* LaRhSn3 in I4mm: DFT-PBEsol density of states within about 0.2 eV of the Fermi level 0.369 states/eV per atom, shear modulus (Hill average) 28.89 GPa, Young's modulus (Hill average) 77.90 GPa, elastic constant C11 137.7 GPa, elastic constant C12 53.62 GPa, elastic constant C13 63.94 GPa
* CV2 in P-3m1, +2% uniaxial deformation along [0001]: HSE12 (remark: without LO-TO splitting) highest zone-center phonon 701 cm-1